First-principles data

| compound | case | theory | remark | result |
|---|---|---|---|---|
| amorphous gallium zinc oxide with an atomic Ga:Zn ratio of 1:2 | O atom (bonded to 2 Ga and 1 Zn; to 2 Ga and 2 Zn without the defect; 3.98 Å from the defect) at interstitial H (charge +1; as a hydroxyl; nearest metals Zn at 2.3 Å, Zn at 2.4 Å, Ga at 2.5 Å, Zn at 2.5 Å and Zn at 2.6 Å) | HSE06 on r2SCAN geometries | such values missed their lab check; a learned potential made the glass | quadrupole coupling C_Q of ¹⁷O 5.42 MHz |
| MgO:Be (rock salt, 4 Be_Mg in 16 f.u.) | (001)-oriented film, -1% biaxial epitaxial strain, one SQS supercell, P1 symmetry, apc ≤ bpc | r2SCAN+rVV10 | this method missed its lab check; r2SCAN+rVV10 missed a lab check of how strain shifts anatase's soft mode | soft-mode frequency along a 399 cm-1; soft-mode frequency along b 406 cm-1; soft-mode frequency along c 409 cm-1; soft-mode share of the ionic permittivity along a 0.08; soft-mode share of the ionic permittivity along b 0.07; soft-mode share of the ionic permittivity along c 0.08 |